When ZnCdSe2 in P-4m2 is calculated with SCAN+rVV10 (remark: doubtful: it includes the strain energy of another functional's geometry), the E_mix (ref. ZnSe and CdSe, both F-43m) is 14.36 meV atom⁻¹.